Relaxed structures from a DFT study of Ge at the Σ3 (112)[1-10] symmetric tilt grain boundary in bcc W

They can include metastable forms and reference structures, such as a clean host or a free molecule. Learned potentials proposed many of the starting structures, and made any amorphous part.

A periodic cell (1 Ge and 127 W atoms), relaxed in r2SCAN:
128
Lattice="12.676 0 0 0 12.676 0 0 0 12.676" pbc="T T T"
Ge 0 0.001 0
W 3.15 0.001 0
W 6.338 0 0
W 9.526 0 -0.001
W 0 3.151 0
W 3.169 3.17 0
W 6.337 3.17 0
W 9.506 3.17 0
W 0 6.338 0
W 3.169 6.339 0
W 6.338 6.338 0
W 9.506 6.338 0
W 0 9.526 -0.001
W 3.17 9.507 0
W 6.338 9.507 0
W 9.506 9.507 0
W 1.596 1.598 1.597
W 4.757 1.585 1.584
W 7.917 1.585 1.584
W 11.078 1.598 1.597
W 1.583 4.758 1.584
W 4.752 4.753 1.585
W 7.923 4.753 1.584
W 11.092 4.758 1.583
W 1.583 7.919 1.584
W 4.752 7.924 1.584
W 7.923 7.924 1.584
W 11.091 7.919 1.584
W 1.597 11.08 1.597
W 4.757 11.093 1.584
W 7.918 11.092 1.584
W 11.077 11.078 1.598
W -0.001 0 3.149
W 3.169 0 3.169
W 6.337 0 3.168
W 9.506 0 3.169
W 0 3.17 3.169
W 3.166 3.167 3.166
W 6.338 3.168 3.168
W 9.51 3.167 3.166
W 0 6.338 3.169
W 3.167 6.338 3.167
W 6.337 6.338 3.171
W 9.508 6.338 3.167
W 0 9.507 3.169
W 3.166 9.51 3.166
W 6.337 9.508 3.168
W 9.51 9.51 3.166
W 1.584 1.585 4.757
W 4.751 1.584 4.752
W 7.923 1.584 4.752
W 11.091 1.585 4.757
W 1.584 4.753 4.752
W 4.753 4.755 4.753
W 7.922 4.754 4.753
W 11.091 4.753 4.752
W 1.584 7.924 4.752
W 4.753 7.923 4.753
W 7.922 7.923 4.753
W 11.091 7.924 4.752
W 1.584 11.092 4.757
W 4.751 11.093 4.752
W 7.923 11.092 4.752
W 11.091 11.092 4.757
W 0 0 6.338
W 3.168 0 6.338
W 6.338 0 6.338
W 9.507 0.001 6.337
W 0 3.17 6.338
W 3.168 3.168 6.338
W 6.337 3.173 6.338
W 9.507 3.169 6.337
W 0 6.338 6.338
W 3.172 6.338 6.338
W 6.338 6.338 6.338
W 9.503 6.339 6.338
W 0 9.507 6.338
W 3.168 9.508 6.338
W 6.338 9.504 6.338
W 9.508 9.509 6.337
W 1.584 1.585 7.918
W 4.752 1.584 7.923
W 7.924 1.584 7.923
W 11.091 1.585 7.918
W 1.584 4.753 7.923
W 4.753 4.754 7.922
W 7.922 4.754 7.922
W 11.091 4.753 7.923
W 1.584 7.924 7.923
W 4.753 7.923 7.922
W 7.922 7.922 7.922
W 11.091 7.924 7.923
W 1.584 11.092 7.918
W 4.752 11.093 7.923
W 7.924 11.092 7.923
W 11.092 11.092 7.918
W 0 0 9.526
W 3.169 0 9.507
W 6.338 0.001 9.507
W 9.507 0.001 9.506
W 0 3.17 9.507
W 3.166 3.167 9.509
W 6.338 3.169 9.507
W 9.509 3.167 9.509
W 0 6.339 9.507
W 3.168 6.339 9.508
W 6.338 6.338 9.504
W 9.508 6.338 9.508
W 0 9.507 9.506
W 3.165 9.51 9.509
W 6.338 9.509 9.507
W 9.509 9.51 9.509
W 1.598 1.599 11.077
W 4.757 1.585 11.091
W 7.918 1.584 11.091
W 11.078 1.597 11.078
W 1.584 4.758 11.092
W 4.752 4.753 11.091
W 7.923 4.753 11.091
W 11.092 4.758 11.091
W 1.584 7.918 11.092
W 4.753 7.924 11.091
W 7.924 7.924 11.09
W 11.092 7.919 11.091
W 1.598 11.079 11.078
W 4.758 11.092 11.091
W 7.918 11.092 11.091
W 11.079 11.079 11.078

A periodic cell (1 Ge and 128 W atoms), relaxed in r2SCAN:
129
Lattice="12.676 0 0 0 12.676 0 0 0 12.676" pbc="T T T"
W 3.152 0.007 0.007
W 9.491 -0.001 0.007
W 12.668 0.007 0.007
W 6.222 3.077 0.005
W 9.598 3.078 0.007
W 0.001 3.184 0.007
W 3.143 3.183 0.007
Ge 7.91 4.765 0.008
W 0 6.346 0.007
W 3.143 6.346 0.007
W 6.221 6.452 0.007
W 9.597 6.452 0.008
W 3.151 9.523 0.007
W 6.328 9.531 0.007
W 9.491 9.531 0.007
W 12.667 9.522 0.007
W 6.328 12.675 0.007
W 1.572 1.593 1.592
W 4.715 1.571 1.602
W 7.91 1.583 1.62
W 11.104 1.571 1.602
W 1.572 4.765 1.59
W 4.728 4.764 1.621
W 11.092 4.765 1.621
W 1.572 7.936 1.593
W 7.91 7.947 1.621
W 4.715 7.959 1.601
W 11.104 7.958 1.601
W 1.572 11.103 1.589
W 4.737 11.103 1.592
W 7.909 11.103 1.59
W 11.082 11.103 1.593
W 7.912 4.766 2.216
W 3.149 0.004 3.177
W 6.321 -0.001 3.179
W 9.497 -0.001 3.179
W 12.67 0.005 3.177
W 0 3.178 3.18
W 3.143 3.176 3.18
W 0 6.353 3.18
W 3.143 6.352 3.18
W 3.149 9.525 3.177
W 6.322 9.531 3.18
W 9.498 9.531 3.18
W 12.67 9.525 3.177
W 6.256 3.113 3.252
W 9.564 3.112 3.252
W 6.256 6.418 3.253
W 9.564 6.418 3.253
W 1.572 1.59 4.761
W 4.714 1.57 4.772
W 7.91 1.573 4.783
W 11.106 1.57 4.773
W 1.572 4.765 4.761
W 4.717 4.764 4.784
W 11.102 4.765 4.784
W 1.572 7.94 4.761
W 4.714 7.96 4.773
W 7.91 7.957 4.784
W 11.105 7.961 4.772
W 1.572 11.103 4.76
W 4.734 11.103 4.76
W 7.909 11.103 4.761
W 11.085 11.103 4.761
W 7.909 4.766 4.867
W 3.148 0.003 6.345
W 12.671 0.003 6.345
W 0.002 3.173 6.345
W 3.141 3.173 6.345
W 6.297 3.152 6.345
W 9.522 3.153 6.345
W 0.002 6.356 6.345
W 3.141 6.356 6.345
W 6.297 6.377 6.345
W 9.522 6.377 6.345
W 3.148 9.527 6.345
W 6.319 9.533 6.345
W 9.501 9.533 6.345
W 12.671 9.526 6.345
W 6.318 12.672 6.345
W 9.501 12.672 6.345
W 7.91 4.764 7.823
W 1.571 1.59 7.929
W 4.714 1.569 7.918
W 7.91 1.572 7.907
W 11.105 1.57 7.917
W 1.571 4.765 7.929
W 4.717 4.764 7.907
W 11.102 4.765 7.906
W 1.571 7.94 7.929
W 4.714 7.96 7.917
W 7.909 7.957 7.907
W 11.105 7.96 7.918
W 1.572 11.103 7.93
W 4.735 11.103 7.929
W 7.91 11.102 7.929
W 11.085 11.102 7.93
W 6.256 3.112 9.437
W 9.563 3.112 9.437
W 6.256 6.418 9.438
W 9.563 6.416 9.438
W 3.149 0.004 9.514
W 12.67 0.004 9.513
W 0 3.177 9.51
W 3.143 3.176 9.51
W 0 6.353 9.51
W 3.143 6.352 9.51
W 3.149 9.525 9.513
W 6.322 9.531 9.51
W 9.498 9.531 9.511
W 12.671 9.526 9.513
W 6.321 12.674 9.51
W 9.497 12.675 9.51
W 7.907 4.763 10.476
W 1.571 1.593 11.097
W 4.715 1.571 11.089
W 7.909 1.583 11.069
W 11.104 1.571 11.088
W 1.571 4.765 11.1
W 4.727 4.765 11.069
W 11.092 4.765 11.069
W 1.571 7.937 11.098
W 7.909 7.947 11.07
W 4.715 7.959 11.088
W 11.104 7.958 11.088
W 1.571 11.103 11.101
W 4.738 11.103 11.097
W 7.91 11.103 11.1
W 11.082 11.103 11.098

A periodic cell (1 Ge and 119 W atoms), relaxed in r2SCAN with the first 18 atoms held:
120
Lattice="8.9633 0 0 4.4816 8.2333 0 0 0 26.0521" pbc="T T T"
W 4.482 0.479 0
W 8.963 0.479 0
W 4.482 3.223 0
W 8.963 3.223 0
W 4.482 5.967 0
W 8.963 5.967 0
W 2.241 2.288 1.37
W 6.722 2.288 1.37
W 6.722 5.033 1.37
W 11.204 5.033 1.37
W 6.722 7.777 1.37
W 11.204 7.777 1.37
W 2.241 2.288 24.682
W 6.722 2.288 24.682
W 6.722 5.033 24.682
W 11.204 5.033 24.682
W 6.722 7.777 24.682
W 11.204 7.777 24.682
W 4.481 1.381 2.634
W 8.964 1.381 2.635
W 4.481 4.125 2.634
W 8.963 4.125 2.634
W 4.481 6.869 2.634
W 8.963 6.869 2.633
W 2.24 0.451 3.936
W 6.722 0.453 3.932
W 2.241 3.198 3.933
W 6.722 3.197 3.933
W 6.721 5.941 3.932
W 11.204 5.939 3.935
W 4.48 2.287 5.221
W 8.963 2.287 5.222
W 4.483 5.033 5.222
W 8.961 5.032 5.222
W 4.481 7.775 5.222
W 8.963 7.775 5.222
W 2.241 1.375 6.514
W 6.722 1.375 6.52
W 2.24 4.113 6.53
W 6.722 4.119 6.52
W 6.722 6.865 6.518
W 11.204 6.864 6.515
W 4.486 0.465 7.815
W 8.96 0.464 7.816
W 4.478 3.212 7.812
W 8.968 3.212 7.811
W 4.479 5.95 7.812
W 8.966 5.951 7.812
W 2.241 2.282 9.128
W 6.723 2.299 9.099
W 6.723 5.033 9.1
W 11.204 5.06 9.107
W 6.722 7.776 9.087
W 11.204 7.778 9.101
W 4.498 1.375 10.393
W 8.948 1.374 10.395
W 4.479 4.112 10.396
W 8.967 4.112 10.395
W 4.505 6.862 10.412
W 8.94 6.863 10.412
Ge 2.242 0.467 11.629
W 6.723 0.458 11.647
W 2.241 3.235 11.664
W 6.723 3.224 11.659
W 6.723 5.914 11.66
W 11.204 5.947 11.664
W 4.487 2.273 13.012
W 8.958 2.272 13.012
W 4.482 5.011 13.038
W 8.963 5.011 13.037
W 4.471 7.746 13.034
W 8.973 7.747 13.034
W 2.241 0.454 14.327
W 6.723 0.444 14.384
W 2.241 3.208 14.394
W 6.723 3.188 14.387
W 6.722 5.938 14.405
W 11.204 5.95 14.397
W 4.479 1.365 15.655
W 8.967 1.365 15.654
W 4.482 4.108 15.658
W 8.964 4.108 15.658
W 4.484 6.854 15.652
W 8.961 6.854 15.652
W 2.241 2.284 16.937
W 6.723 2.286 16.944
W 6.722 7.781 16.931
W 11.204 7.782 16.948
W 6.723 5.032 16.954
W 11.205 5.037 16.954
W 4.482 0.46 18.236
W 8.964 0.46 18.236
W 4.481 3.204 18.239
W 8.966 3.204 18.239
W 4.483 5.95 18.238
W 8.963 5.95 18.238
W 2.241 1.368 19.533
W 6.722 1.371 19.533
W 2.24 4.113 19.532
W 6.722 4.115 19.533
W 6.722 6.861 19.534
W 11.204 6.86 19.537
W 4.48 2.283 20.832
W 8.962 2.283 20.832
W 4.481 5.028 20.833
W 8.962 5.028 20.833
W 4.481 7.772 20.832
W 8.962 7.772 20.831
W 2.24 0.451 22.119
W 6.721 0.45 22.121
W 2.24 3.194 22.12
W 6.721 3.194 22.12
W 6.721 5.939 22.118
W 11.203 5.938 22.119
W 4.481 1.38 23.418
W 8.963 1.38 23.419
W 4.481 4.124 23.419
W 8.962 4.124 23.419
W 4.481 6.869 23.419
W 8.962 6.869 23.419

A periodic cell (1 Ge and 119 W atoms), relaxed in r2SCAN with the first 18 atoms held:
120
Lattice="8.9633 0 0 4.4816 8.2333 0 0 0 26.0521" pbc="T T T"
W 4.482 0.479 0
W 8.963 0.479 0
W 4.482 3.223 0
W 8.963 3.223 0
W 4.482 5.967 0
W 8.963 5.967 0
W 2.241 2.288 1.37
W 6.722 2.288 1.37
W 6.722 5.033 1.37
W 11.204 5.033 1.37
W 6.722 7.777 1.37
W 11.204 7.777 1.37
W 2.241 2.288 24.682
W 6.722 2.288 24.682
W 6.722 5.033 24.682
W 11.204 5.033 24.682
W 6.722 7.777 24.682
W 11.204 7.777 24.682
W 4.482 1.378 2.633
W 8.964 1.379 2.634
W 4.482 4.123 2.632
W 8.963 4.124 2.633
W 4.482 6.868 2.633
W 8.963 6.868 2.632
W 2.241 0.449 3.931
W 6.723 0.449 3.931
W 2.241 3.194 3.932
W 6.722 3.194 3.931
W 6.722 5.939 3.93
W 11.204 5.938 3.931
W 4.482 2.282 5.22
W 8.963 2.281 5.218
W 4.482 5.027 5.219
W 8.963 5.027 5.22
W 4.481 7.771 5.22
W 8.963 7.771 5.22
W 2.242 1.37 6.518
W 6.723 1.37 6.518
W 2.241 4.115 6.514
W 6.722 4.115 6.515
W 6.721 6.859 6.516
W 11.207 6.859 6.515
W 4.483 0.456 7.81
W 8.965 0.457 7.81
W 4.483 3.202 7.815
W 8.965 3.2 7.808
W 4.483 5.945 7.816
W 8.964 5.946 7.819
W 2.245 2.288 9.094
W 6.721 2.288 9.094
W 6.724 5.036 9.096
W 11.205 5.036 9.096
W 6.721 7.78 9.104
W 11.207 7.78 9.104
W 4.482 1.358 10.399
W 8.964 1.37 10.402
W 4.483 4.1 10.402
W 8.964 4.102 10.384
W 4.483 6.844 10.396
W 8.964 6.857 10.399
W 2.236 0.445 11.669
W 6.73 0.444 11.668
W 2.243 3.188 11.655
W 6.724 3.186 11.655
W 6.731 5.929 11.658
W 11.199 5.929 11.658
W 4.482 2.245 13.025
Ge 8.963 2.223 13.025
W 4.482 5.016 13.025
W 8.964 4.999 13.025
W 4.481 7.697 13.025
W 8.964 7.742 13.025
W 2.235 0.456 14.381
W 6.731 0.457 14.382
W 2.241 3.199 14.396
W 6.723 3.199 14.396
W 6.73 5.941 14.394
W 11.198 5.94 14.394
W 8.964 1.377 15.65
W 4.483 4.108 15.65
W 4.482 1.366 15.651
W 8.964 4.111 15.668
W 4.482 6.851 15.655
W 8.964 6.866 15.652
W 6.721 7.788 16.948
W 11.207 7.787 16.947
W 2.244 2.296 16.957
W 6.721 2.296 16.957
W 6.724 5.044 16.956
W 11.205 5.043 16.955
W 4.482 0.462 18.241
W 8.965 0.463 18.241
W 4.483 3.208 18.236
W 8.964 3.206 18.243
W 4.483 5.951 18.236
W 8.964 5.952 18.233
W 2.242 1.375 19.533
W 6.723 1.375 19.534
W 6.722 4.121 19.537
W 11.204 4.12 19.537
W 6.72 6.864 19.536
W 11.207 6.864 19.537
W 4.481 2.287 20.832
W 8.962 2.286 20.834
W 4.481 5.031 20.832
W 8.963 5.031 20.831
W 4.481 7.775 20.832
W 8.963 7.776 20.831
W 2.24 0.452 22.12
W 6.722 0.452 22.121
W 2.241 3.197 22.12
W 6.722 3.197 22.12
W 6.722 5.942 22.121
W 11.204 5.942 22.12
W 4.482 1.38 23.419
W 8.963 1.381 23.418
W 4.481 4.125 23.419
W 8.963 4.126 23.419
W 4.481 6.87 23.419
W 8.963 6.87 23.42

A periodic cell (1 Ge and 119 W atoms), relaxed in r2SCAN with the first 18 atoms held:
120
Lattice="8.9633 0 0 4.4816 8.2333 0 0 0 26.0521" pbc="T T T"
W 4.482 0.479 0
W 8.963 0.479 0
W 4.482 3.223 0
W 8.963 3.223 0
W 4.482 5.967 0
W 8.963 5.967 0
W 2.241 2.288 1.37
W 6.722 2.288 1.37
W 6.722 5.033 1.37
W 11.204 5.033 1.37
W 6.722 7.777 1.37
W 11.204 7.777 1.37
W 2.241 2.288 24.682
W 6.722 2.288 24.682
W 6.722 5.033 24.682
W 11.204 5.033 24.682
W 6.722 7.777 24.682
W 11.204 7.777 24.682
W 4.482 1.38 2.635
W 8.963 1.377 2.636
W 4.482 4.123 2.634
W 8.964 4.126 2.635
W 4.481 6.867 2.633
W 8.963 6.868 2.637
W 2.24 0.452 3.933
W 6.723 0.452 3.933
W 2.24 3.197 3.931
W 6.723 3.197 3.931
W 6.72 5.942 3.932
W 11.207 5.943 3.932
W 4.481 2.284 5.222
W 8.964 2.286 5.212
W 4.482 5.028 5.224
W 8.963 5.022 5.228
W 4.482 7.775 5.226
W 8.963 7.771 5.218
W 2.247 1.374 6.513
W 6.718 1.374 6.513
W 6.727 4.122 6.51
W 11.201 4.121 6.511
W 6.728 6.857 6.513
W 11.2 6.857 6.513
W 4.483 0.449 7.81
W 8.964 0.453 7.784
W 4.483 3.207 7.813
W 8.965 3.194 7.827
W 4.483 5.942 7.814
W 8.965 5.966 7.819
W 2.266 2.299 9.082
W 6.7 2.298 9.082
W 6.726 5.033 9.096
W 11.204 5.033 9.097
W 6.705 7.789 9.111
W 11.225 7.789 9.11
W 4.483 1.357 10.392
Ge 8.965 1.367 10.39
W 4.483 4.107 10.402
W 8.964 4.136 10.387
W 4.483 6.824 10.396
W 8.964 6.844 10.399
W 2.225 3.178 11.64
W 6.741 3.176 11.64
W 2.258 0.436 11.67
W 6.708 0.435 11.669
W 6.722 5.939 11.664
W 11.208 5.939 11.664
W 4.484 2.269 13.028
W 8.965 2.268 13.025
W 4.482 4.987 13.021
W 8.964 5.004 13.029
W 4.482 7.731 13.03
W 8.964 7.752 13.018
W 2.241 0.457 14.393
W 6.725 0.458 14.392
W 2.241 3.202 14.39
W 6.725 3.202 14.389
W 6.728 5.943 14.397
W 11.2 5.942 14.397
W 4.483 1.363 15.649
W 4.483 6.858 15.645
W 8.964 1.365 15.653
W 4.483 4.107 15.658
W 8.964 4.106 15.656
W 8.965 6.854 15.66
W 2.242 2.294 16.952
W 6.725 2.294 16.951
W 6.722 5.039 16.952
W 11.208 5.039 16.952
W 6.722 7.784 16.951
W 11.206 7.784 16.951
W 4.483 0.461 18.24
W 8.965 0.461 18.24
W 4.484 3.205 18.241
W 8.965 3.205 18.24
W 4.483 5.949 18.242
W 8.965 5.949 18.242
W 2.241 1.373 19.538
W 6.723 1.373 19.538
W 2.241 4.117 19.537
W 6.723 4.117 19.537
W 6.723 6.862 19.537
W 11.205 6.862 19.537
W 4.481 2.285 20.833
W 8.963 2.285 20.834
W 4.481 5.03 20.833
W 8.963 5.03 20.834
W 4.481 7.774 20.834
W 8.963 7.774 20.834
W 2.24 0.451 22.121
W 6.722 0.452 22.121
W 2.241 3.196 22.122
W 6.722 3.196 22.122
W 6.722 5.94 22.122
W 11.204 5.94 22.122
W 4.481 1.38 23.419
W 8.963 1.381 23.419
W 4.482 4.125 23.419
W 8.963 4.125 23.42
W 4.481 6.869 23.42
W 8.963 6.87 23.419

A slab (1 Ge and 120 W atoms), relaxed in r2SCAN with the first 18 atoms held:
121
Lattice="8.9633 0 0 4.4816 8.2333 0 0 0 37.33" pbc="T T F"
W 2.239 2.252 17.942
W 6.721 2.252 17.942
W 6.721 4.997 17.942
W 11.203 4.997 17.942
W 6.721 7.741 17.942
W 11.203 7.741 17.942
W 4.48 0.487 19.323
W 8.961 0.487 19.323
W 4.48 3.231 19.323
W 8.962 3.231 19.323
W 4.48 5.976 19.323
W 8.962 5.976 19.323
W 2.239 2.33 20.679
W 6.721 2.33 20.679
W 6.721 5.074 20.679
W 11.203 5.074 20.679
W 6.721 7.819 20.679
W 11.203 7.819 20.679
W 4.489 2.187 6.504
W 8.971 2.187 6.504
W 4.489 4.931 6.504
W 8.971 4.931 6.504
W 4.489 7.676 6.504
W 8.971 7.676 6.504
W 2.247 0.419 7.601
W 6.729 0.419 7.601
W 2.247 3.164 7.601
W 6.729 3.164 7.601
W 6.729 5.908 7.601
W 11.21 5.908 7.601
W 4.487 1.376 8.912
W 8.969 1.376 8.912
W 4.487 4.12 8.912
W 8.969 4.12 8.912
W 4.487 6.865 8.912
W 8.969 6.865 8.912
W 2.244 2.275 10.196
W 6.726 2.275 10.196
W 6.726 5.02 10.196
W 11.208 5.02 10.196
W 6.726 7.764 10.196
W 11.208 7.764 10.196
W 4.485 0.435 11.521
W 8.966 0.434 11.521
W 4.485 3.179 11.521
W 8.966 3.179 11.521
W 4.485 5.923 11.521
W 8.966 5.923 11.521
W 2.243 1.34 12.796
W 6.724 1.34 12.796
W 2.243 4.085 12.796
W 6.724 4.085 12.796
W 6.724 6.829 12.796
W 11.206 6.829 12.796
W 4.482 2.265 14.095
W 8.964 2.265 14.095
W 4.482 5.009 14.095
W 8.964 5.009 14.095
W 4.482 7.753 14.095
W 8.964 7.753 14.096
W 2.241 0.426 15.376
W 6.723 0.426 15.375
W 2.241 3.17 15.376
W 6.723 3.17 15.376
W 6.723 5.914 15.376
W 11.204 5.914 15.376
W 4.481 1.354 16.684
W 8.963 1.354 16.684
W 4.481 4.098 16.684
W 8.963 4.098 16.684
W 4.481 6.843 16.684
W 8.963 6.843 16.684
W 4.481 1.415 21.954
W 8.962 1.415 21.952
W 4.481 4.158 21.953
W 8.962 4.159 21.953
W 4.481 6.904 21.952
W 8.963 6.904 21.954
W 2.24 0.492 23.247
W 6.721 0.493 23.248
W 2.239 3.238 23.248
W 6.721 3.238 23.248
W 6.721 5.981 23.246
W 11.202 5.981 23.245
W 4.48 2.313 24.536
W 8.962 2.318 24.533
W 4.48 5.058 24.535
W 8.962 5.061 24.536
W 4.48 7.804 24.53
W 8.962 7.804 24.537
W 2.242 1.412 25.816
W 6.72 1.412 25.816
W 6.723 4.155 25.816
W 11.202 4.155 25.816
W 6.729 6.898 25.819
W 11.197 6.898 25.819
W 4.481 0.506 27.15
W 8.963 0.493 27.107
W 4.481 3.243 27.145
W 8.962 3.251 27.134
W 4.481 5.988 27.134
W 8.963 5.994 27.145
W 2.242 2.351 28.416
W 6.721 2.35 28.417
W 6.719 5.092 28.424
W 11.207 5.092 28.423
W 6.728 7.836 28.418
W 11.198 7.837 28.417
W 8.963 1.339 29.637
W 4.484 4.14 29.745
W 4.481 6.861 29.709
W 4.481 1.389 29.769
W 8.963 4.155 29.754
W 8.963 6.891 29.753
W 6.697 5.925 30.837
W 11.231 5.925 30.834
W 2.192 0.431 30.852
W 6.772 0.429 30.852
W 2.231 3.185 30.857
W 6.735 3.183 30.859
Ge 8.967 2.425 32.044

A slab (1 Ge and 119 W atoms), relaxed in r2SCAN with the first 18 atoms held:
120
Lattice="8.9633 0 0 4.4816 8.2333 0 0 0 37.33" pbc="T T F"
W 2.239 2.252 17.942
W 6.721 2.252 17.942
W 6.721 4.997 17.942
W 11.203 4.997 17.942
W 6.721 7.741 17.942
W 11.203 7.741 17.942
W 4.48 0.487 19.323
W 8.961 0.487 19.323
W 4.48 3.231 19.323
W 8.962 3.231 19.323
W 4.48 5.976 19.323
W 8.962 5.976 19.323
W 2.239 2.33 20.679
W 6.721 2.33 20.679
W 6.721 5.074 20.679
W 11.203 5.074 20.679
W 6.721 7.819 20.679
W 11.203 7.819 20.679
W 4.49 2.188 6.504
W 8.972 2.188 6.504
W 4.49 4.933 6.504
W 8.972 4.933 6.504
W 4.49 7.677 6.504
W 8.972 7.677 6.504
W 2.248 0.42 7.601
W 6.73 0.42 7.601
W 2.248 3.165 7.601
W 6.73 3.165 7.601
W 6.73 5.909 7.601
W 11.212 5.909 7.601
W 4.488 1.377 8.912
W 8.969 1.377 8.912
W 4.488 4.121 8.912
W 8.97 4.121 8.912
W 4.488 6.865 8.912
W 8.97 6.865 8.912
W 2.245 2.276 10.196
W 6.727 2.276 10.196
W 6.727 5.021 10.196
W 11.209 5.021 10.196
W 6.727 7.765 10.196
W 11.209 7.765 10.196
W 4.486 0.435 11.521
W 8.967 0.435 11.521
W 4.485 3.18 11.521
W 8.967 3.179 11.521
W 4.485 5.924 11.521
W 8.967 5.924 11.521
W 2.243 1.341 12.796
W 6.725 1.341 12.796
W 2.243 4.085 12.796
W 6.725 4.085 12.796
W 6.725 6.829 12.796
W 11.207 6.83 12.796
W 4.483 2.265 14.096
W 8.964 2.265 14.096
W 4.483 5.009 14.096
W 8.964 5.009 14.096
W 4.483 7.754 14.096
W 8.964 7.754 14.096
W 2.241 0.425 15.376
W 6.723 0.426 15.376
W 2.241 3.17 15.376
W 6.723 3.17 15.376
W 6.723 5.914 15.376
W 11.205 5.915 15.376
W 4.481 1.354 16.684
W 8.963 1.354 16.685
W 4.481 4.099 16.684
W 8.963 4.098 16.685
W 4.481 6.843 16.684
W 8.963 6.843 16.684
W 4.481 1.415 21.954
W 8.963 1.415 21.955
W 4.481 4.161 21.953
W 8.962 4.161 21.954
W 4.48 6.905 21.952
W 8.963 6.905 21.952
W 6.721 0.495 23.248
W 2.24 3.241 23.249
W 6.721 3.237 23.247
W 6.721 5.983 23.244
W 2.239 0.49 23.25
W 11.203 5.983 23.251
W 4.48 2.318 24.533
W 8.963 2.318 24.534
W 4.484 5.064 24.534
W 8.959 5.064 24.533
W 4.48 7.805 24.537
W 8.963 7.805 24.537
W 2.241 1.413 25.804
W 6.722 1.407 25.819
W 6.722 4.154 25.816
W 11.204 4.153 25.824
W 6.722 6.899 25.823
W 11.204 6.897 25.816
W 4.481 0.508 27.134
W 8.963 0.508 27.133
W 4.479 3.254 27.134
W 8.966 3.255 27.134
W 4.479 5.997 27.144
W 8.965 5.998 27.143
W 2.241 2.329 28.419
W 6.723 2.34 28.416
W 6.723 5.076 28.416
W 11.204 5.11 28.44
W 6.723 7.828 28.371
W 11.204 7.838 28.424
W 4.487 1.42 29.73
W 8.961 1.419 29.729
W 4.473 4.136 29.733
W 8.974 4.136 29.733
W 4.516 6.905 29.741
W 8.929 6.906 29.744
W 6.725 0.412 30.827
W 2.243 3.128 30.801
W 6.724 3.122 30.829
W 6.722 5.843 30.802
W 11.206 5.94 30.821
Ge 2.243 0.358 30.975
